Computed values

Crystal	Symmetry	Case	Functional	Remark	Result
m-HfO2	-	Sr(Hf)-Si(Hf) complex, charge -2, atom: Sr with 8 O at 2.27 to 3.13 Å, part of the defect	r2SCAN	-	Bader charge of Sr (ground state) 1.59 e
free-standing puckered SnS ML with F at one S site	-	-	dielectric-dependent range-separated hybrid r2SCAN	-	most stable charge with Fermi level in mid gap 1 e; highest stable charge 1 e; lowest stable charge -1 e
carbon-doped oxide (SiCOH) with one CH3 for every three Si (amorphous Si30C10O55H30 model)	-	reaction Si-CH3 + CH3OH → Si-OCH3 + CH4 of one molecule with one Si-CH3 bond, typical bond of 1.83 Å, Si under attack with bonds to O at 1.61, 1.63, 1.65 Å and to C at 1.83 Å, leaving C bonded to 3 H and 1 Si, making 110°, 111° and 112° with the bond	r2SCAN on r2SCAN+rVV10 geometries	not checked against measurements; the glass is a bond-switching model	energy of the molecule beside the bond before it reacts (relative to the free gas and the empty glass) -0.21 eV
near-interfacial V_O defect with one F atom added, a-La2O3 on a-SiO2	-	1.8 Å into the a-La2O3 from interface 1	HSE06	one site in one model; the defect moves or rebonds away from this site; a lower structure may be missing; includes a wider rearrangement of the stack; not checked against measurements	passivation reaction energy (negative if exothermic) exchanging atoms with F2 molecules (Fermi level at mid-gap of amorphous La2O3) -4.35 eV; passivation reaction energy (negative if exothermic) from HF, releasing 1/2 H2 (Fermi level at mid-gap of amorphous La2O3) -1.44 eV
Al(C2H5)3* → Al(C2H5)2* + C2H5* over NiAl(110) terminated by Al and Ni, PF3 precoverage 2.1 nm⁻²	-	in-plane cell area 0.94 nm²	harmonic transition-state theory on r2SCAN+rVV10//rev-vdW-DF2	the same calculation in rev-vdW-DF2 missed its lab check on clean surfaces' barriers; may be too fast, as any rise to the separated fragments isn't counted	log10 of the forward rate constant in s⁻¹ (200 °C) 12.6; log10 of the forward rate constant in s⁻¹ (300 °C) 12.7; log10 of the forward rate constant in s⁻¹ (400 °C) 12.7; log10 of the reaction probability per collision from the gas (300 °C, if the layer doesn't block it) 0.0
monoclinic ZrO2	-	Ga(Zr)-C(O) complex, charge +2, spin 1/2, on the O site with 3 Zr at a mean 2.09 Å, about C1 symmetry, nucleus: Ga with 1 C at 1.90 Å and 4 O at 1.93 to 2.04 Å, part of the defect, 1.9 Å from the atom with the most spin	r2SCAN on HSE06 geometries	the isotropic part lacks core polarization; in a test radical the isotropic part was over 25% off the all-electron value	isotropic ⁶⁹Ga hyperfine coupling a 303 MHz; axial ⁶⁹Ga hyperfine coupling b (A∥ = a + 2b) 14.8 MHz
α-cristobalite SiO2(101) with 4.9 single silanols per nm²	-	band of the O-H stretch of weakly hydrogen-bonded OH bonded to Si (the higher in wavenumber of 2 such; one mode per cell) at the reacting site before the step O-HfBr3* + NH3 → O-HfBr2(NH2)* + HBr (earlier: HfBr4 binds at O-H and loses Br as HBr), 1.6 nm² cell	r2SCAN+rVV10	such values missed their lab check in r2SCAN+rVV10; rough for a hydrogen-bonded group	anharmonic wavenumber (Morse estimate) 3586 cm-1
wurtzite ZnO	P63mc, no. 186	Li(i)-Li(Zn) complex, charge 0, Cs symmetry, local vibrational mode: the 7th highest of 8, in a phonon gap	r2SCAN	the structure may be metastable in r2SCAN	share of the mode's kinetic energy (on an O 1.81 Å from the defect's Li) 0.31; share of the mode's kinetic energy (on a Zn 2.67 Å from the defect's Li) 0.11; share of the mode's kinetic energy (on a Zn 2.66 Å from the defect's Li) 0.10; share of the mode's kinetic energy (on the defect's Li with the shorter distance to its nearest O) 0.10; share of the mode's kinetic energy (on an O 1.82 Å from the defect's Li) 0.06; share of the mode's kinetic energy (on a Zn 2.48 Å from the defect's Li) 0.04
InGaZnO4	P2/m, no. 10	V(Ga)-W(In) complex, Ga and Zn ordered in rows, charge -1, spin 1/2, on the In site with 6 O at a mean 2.19 Å, about C1 symmetry, nucleus: Zn with 4 O at 1.96 to 2.01 Å, 3.62 Å from the atom with the most spin	PBEsol on HSE06 geometries	sensitive to the k-mesh	quadrupole coupling eQVzz/h of ⁶⁷Zn 6.47 MHz; net spin on the atom (in its Voronoi cell) 0.002 electrons
amorphous 4:1:1 indium-gallium-zinc oxide	-	O atom (bonded to 2 In and 1 Zn at 2.00 to 2.11 Å), quenched sample no. 6, free of defects	r2SCAN with semicore states	such values missed their lab check; a learned potential made the glass	quadrupole coupling C_Q of ¹⁷O 3.56 MHz
GaAs(110) surface carrying 26.6 adsorbed oxygen atoms per nm², with no adsorbates beforehand	-	reaction H2O(g) → O(surface) + H2(g), surface area of 1.35 nm² per cell	HSE06//r2SCAN+rVV10	r2SCAN+rVV10 missed its lab check on metals; a rebuilt layer, which a real surface needn't reach	mean reaction energy (from zero up to this coverage) 0.38 eV
amorphous Ga-Zn oxide (Ga:Zn = 1:1)	-	O atom (of a hydroxyl; neighbours Ga at 1.93 Å (which has 5 O), Zn at 1.98 Å (4 O), Zn at 2.31 Å (5 O); H at 0.972 Å; 0.97 Å from the defect) at interstitial H (charge -1; as a hydroxyl; nearest metals Zn at 2.4 Å, Ga at 2.4 Å, Zn at 2.4 Å, Zn at 2.6 Å and Ga at 3.2 Å)	HSE06 on r2SCAN geometries	such values missed their lab check; a learned potential made the glass; metals trap two of the electrons; includes a lasting rearrangement of the glass	quadrupole coupling C_Q of ¹⁷O -6.53 MHz; field-gradient asymmetry η 0.33
H/Ge(100)-(2×1) with H-Ge-Ge-H dimers	-	etch step (*Ge)Ge(OH)3 + H2O(g) → *GeH + Ge(OH)4(g) (H2O breaking the last Ge-Ge back bond; once the site has reacted with 2 H2O), simulation cell of 1.28 nm²	r2SCAN+rVV10	its k-points omit Γ, so the gap may be too wide	highest occupied level of the slab (before the step, relative to vacuum) -4.89 eV; lowest unoccupied level of the slab (before the step, relative to vacuum) -3.40 eV
gaseous Ti(MeCp)F3	-	name: trifluoro(methylcyclopentadienyl)titanium	G0W0@ωB97X-D3(BJ)//ωB97X-D3(BJ)	not checked against measurements	binding energy of occupied level 13 (counted from the highest, with levels of like energy grouped) 15.2 eV; binding energy of occupied level 14 (counted from the highest, with levels of like energy grouped) 15.2 eV; binding energy of occupied level 15 (counted from the highest, with levels of like energy grouped) 15.6 eV; binding energy of occupied level 16 (counted from the highest, with levels of like energy grouped) 17.6 eV; binding energy of occupied level 17 (counted from the highest, with levels of like energy grouped) 18.6 eV; binding energy of occupied level 18 (counted from the highest, with levels of like energy grouped) 19.0 eV
BAs (F-43m) with a substitutional germanium concentration of 2.3×10²¹ cm⁻³ (6.25% of the boron sublattice)	-	periodic neutral impurities, r2SCAN lattice of the undoped host, spin-orbit coupling neglected	LAK on r2SCAN geometries	not checked against measurements; the Fermi level is uncertain	Fermi level above the conduction band edge 0.434 eV
CO adsorbed on Ir(111) precovered with 7.8 CO per nm²	-	1.03 nm² cell	r2SCAN+rVV10//rev-vdW-DF2	the same calculation in rev-vdW-DF2 missed its lab check on clean surfaces; the layer rearranges into a higher form than its reference, and a lower one may exist	adsorption energy (negative if bound) -1.89 eV; change in adsorption energy from the clean surface (positive if weaker) 0.53 eV
MgO	Fm-3m, no. 225	V(Mg)-Na(Mg) complex, charge -1, spin 1, about C2v symmetry, nucleus: O with 4 Mg at 2.02 to 2.17 Å and 1 Na at 2.25 Å, with the most spin, mean of 2 alike	HSE06	-	isotropic ¹⁷O hyperfine coupling a -20.5 MHz; axial ¹⁷O hyperfine coupling b (A∥ = a + 2b) -59.2 MHz; quadrupole coupling eQVzz/h of ¹⁷O -15.4 MHz; field-gradient asymmetry η 0.10; net spin on the atom (in its Voronoi cell) 0.801 electrons; net s spin on the atom (in its PAW sphere) 0.011 electrons
bare Co(0001) surface	-	ordered monolayer of the amine C10H6F17N (R-NH2 → RNH2*, R = 1H,1H,2H,2H-perfluorodecyl), Γ = 3.17 molecules nm⁻², 1/cell	optB88-vdW on rev-vdW-DF2 geometries	not checked against measurements	reaction energy per molecule (from the uncoated surface and the gas, negative if favourable) -2.13 eV
NaCl-type Zn0.67Mg0.33O with Sr substituting 4.17% of the cations	-	fully relaxed, single Zn30Mg16Sr2O48 SQS	PBEsol	the same calculation in HSE06 missed its lab check	theoretical band gap (counting any defect levels) 1.60 eV
hexagonal GaN	-	Mn(Ga)-B(Ga) complex, charge +2, spin 1, about Cs symmetry, nucleus: Ga with 4 N at 1.92 to 2.00 Å, 3.16 Å from the atom with the most spin, mean of 2 alike	PBEsol on HSE06 geometries	-	quadrupole coupling eQVzz/h of ⁶⁹Ga 26.7 MHz; net spin on the atom (in its Voronoi cell) 0.012 electrons
SiO2 on the polar faces of 4H-SiC	-	added S atom (bonded to 1 H at 1.34 Å and 2 Si at 2.27 to 2.42 Å; 1.3 Å into the amorphous SiO2 from the interface at the Si face (0001) of 4H-SiC) at a Si dangling bond (backed by three C) with added SH (charge 0; 0.8 Å into the amorphous SiO2 from the interface at the Si face (0001) of 4H-SiC) in a stack	PBEsol ΔSCF on HSE06 geometries	atoms' shifts narrowly missed their lab check; one small model of the interface	core-level S 2p3/2 binding energy (from the valence band maximum of 4H-SiC, calibrated to one measured line) 161.88 eV
antiparallel bilayer of Bi2SeTe2 with its upper layer shifted 1/6 of the cell's long diagonal from AbCaB BaCbA stacking	-	sites lettered from the bottom, anions in capitals, AbCaB CbAcB is at 1/3	r2SCAN+rVV10	not checked against measurements	energy relative to AbCaB CbAcB stacking 76.80 meV per unit cell; interlayer spacing between the facing atomic planes 3.687 Å; electrostatic potential step (vacuum above minus below) 5.3 mV
β-Si3N4 (0001) with surface densities of 6.0 nm⁻² for NH2 and 6.0 nm⁻² for NH	-	Cl atom (in Cl3H2NTa; bonded to Ta; one of 3 alike) of the adsorbed product of the step N-TaCl4* + NH3 → N-TaCl3(NH2)* + HCl (earlier: TaCl5 binds at N-H and loses Cl as HCl), 0.67 nm⁻² coverage	HSE06 ΔSCF on r2SCAN+rVV10 geometries	not checked against measurements; the product may have lower forms	core-level Cl 2p3/2 binding-energy shift (relative to Cl bonded to Ta in gaseous TaCl5, a mean over 5 such atoms) -3.54 eV
sinoite (Si2N2O)	-	B(Si)-B(Si) complex, most stable geometry for each charge state	HSE06	the supercell may bias an open shell's anisotropy; not checked against measurements	lowest principal value of the elastic dipole (positive if it expands the crystal) (charge -1, Fermi level at the valence band top) -17.5 eV; middle principal value of the elastic dipole (positive if it expands the crystal) (charge -1, Fermi level at the valence band top) -14.5 eV; highest principal value of the elastic dipole (positive if it expands the crystal) (charge -1, Fermi level at the valence band top) -13.2 eV
ordered Hf0.5Zr0.5O2	Pc, no. 7	Ga(Hf)-F(O) complex, polar orthorhombic phase, Hf and Zr in alternate (001) planes, charge +1, spin 1/2, on the O site with 2 Hf and 1 Zr at a mean 2.11 Å, about C1 symmetry, nucleus: O with 2 Hf at 2.01 to 2.21 Å and 1 Zr at 2.16 Å, 2.68 Å from the atom with the most spin	PBEsol on HSE06 geometries	a lower, rearranged state exists	isotropic ¹⁷O hyperfine coupling a -5.39 MHz; axial ¹⁷O hyperfine coupling b (A∥ = a + 2b) -14.0 MHz; quadrupole coupling eQVzz/h of ¹⁷O 1.53 MHz; net spin on the atom (in its Voronoi cell) 0.088 electrons
HfO2 (polar orthorhombic, No. 29) doped with La and V on 3.12% and 3.12% of the cation sites respectively	-	zero external stress, single Hf30LaVO64 SQS cell, concerted ferroelectric switching via tetragonal geometry	HSE06 on r2SCAN+rVV10 geometries	the tetragonal structure is distorted	theoretical band gap (at the transition state) 3.49 eV
Rh(100): cyclo[CH2CH2CH2CH2CH2]* → cyclo[CH2CH2CH2CH2CH]* + H*	-	-	r2SCAN+rVV10//rev-vdW-DF2	the same calculation in rev-vdW-DF2 missed its lab check	activation barrier from the adsorbed reactant 0.41 eV; energy of the transition state relative to the gas-phase reactant -0.43 eV
monolayer of MoS2, then modified (S replaced by 2 O: 2.9 per nm²)	-	recoil ejection of SO from the surface, 2.449 eV center-of-mass recoil of SO along the outward normal, with its S atom 0.87 Å below the highest atom and 2 S-O bonds to the substrate, cell area 1.40 nm², T = 0 K, one trajectory	r2SCAN molecular dynamics	may be off, as the trajectory didn't conserve energy well	gain in potential energy (at 19.81 fs) 0.71 eV; gain in potential energy (at 40.81 fs) 1.11 eV; gain in potential energy (at 67.81 fs) 1.43 eV; gain in potential energy (at 103.81 fs) 1.68 eV; gain in potential energy (at 163.81 fs) 1.75 eV; gain in potential energy (at 394.8 fs) 2.16 eV
(001)-oriented polar orthorhombic HfO2 (space group Pca2_1) between short-circuited (110)-oriented tungsten electrodes	-	8 cation planes thick, bcc W strained to fit the film, abrupt single-domain model, polarization counted from cubic fluorite, with 1/2 O removed and 1/2 N added for each outermost cation at its top interface, polarized away from the top interface	RPBE on r2SCAN+rVV10 geometries	the same calculation in HSE06 missed its lab check	electron barrier (interface that the polarization points away from) 1.65 eV; electron barrier (interface that the polarization points toward) 2.18 eV; hole barrier (interface that the polarization points away from) 2.94 eV; hole barrier (interface that the polarization points toward) 2.41 eV
cleavage of the Sc–N bond by aqueous HF2⁻ in the Sc(OH)F(H2O)-NHSc(OH)2(H2O) cluster model of ScN	-	3 additional explicit waters, etchant concentration 1 mol/L, via initial coordination of the entering group to the metal	B3LYP-D4/C-PCM	this method missed its lab check; the metal has fewer neighbors than in many solids, so may react far more easily than its film; the metal may hold too few waters; ωB97M-V's barriers on metals are below measured ones; forms with a further bridge, which can be much lower, were left out	Gibbs energy rise at 25 °C (between the two points that set ωB97M-V's barrier) 56.7 kJ/mol
a-InZnO (In:Zn = 1:2)	-	O atom (bonded to 2 In and 2 Zn; 2.95 Å from the defect) at interstitial H (charge -1; as H on metal; nearest metals Zn at 1.6 Å, In at 2.2 Å, Zn at 2.4 Å, Zn at 3.1 Å and In at 3.3 Å)	LAK on r2SCAN geometries	such values missed their lab check; a learned potential made the glass; usually not the lowest form at this charge	quadrupole coupling C_Q of ¹⁷O -2.44 MHz
aqueous ligand substitution [Ge(OH)5]⁻ + C6H6O → [Ge(C6H5O)(OH)4]⁻ + H2O	-	ligand, in any protonation state: phenolate	r2SCAN-D4/SMD//B3LYP-D4 with no outer waters	not checked against measurements, and ωB97M-V/SMD's mean absolute error on binding constants is 9.3 log units	log10 of the equilibrium constant at 25 °C 0.2